DFT-r2SCAN run on InGaZnO4 (amorphous, quench rate = 3 K/ps), H atom (of a hydroxyl; nearest O at 0.989 and 1.73 Å; its O has Ga at 1.87 Å (which has 4 O), Zn at 2.00 Å (4 O)) at interstitial H (charge +1; as a hydroxyl; nearest metals Ga at 2.3 Å, Zn at 2.4 Å, Zn at 2.5 Å, Ga at 2.6 Å and Zn at 3.2 Å) (remark: such values missed their lab check, which had only other elements; a learned potential made the glass) finished: ²H QCC (C_Q) = 0.219 MHz, asymmetry parameter of the nuclear quadrupole interaction = 0.09